{"formula": "orthorhombic GaNi14Ir", "sg": "Amm2, #38", "case": "neutral point defect Vac_{Ni} (site 6 of 7), 48-atom cell, from the pure elements", "xc": "r2SCAN meta-GGA", "remark": "doubtful", "E_form [eV]": 1.19}
{"formula": "rhombohedral Ti4Hf4C5", "sg": "R3m, #160", "case": "point defect Si_{C} (site 3 of 3), 1 in 10", "xc": "r2SCAN meta-GGA", "substitution energy [eV]": 2.14}
{"formula": "orthorhombic ordered Sn1.5Ge2.5C", "sg": "Imm2, #44", "xc": "DFT (PBEsol)", "lowest optical-branch frequency at the BZ center (negative for an imaginary mode) [cm^-1]": 38.20}
{"formula": "(10-10)-oriented trigonal IrRu2Sc3 surface", "sg": "P-3m1, #164", "case": "3.9 Å film", "xc": "vdW-DF", "work function Φ [eV]": 2.07}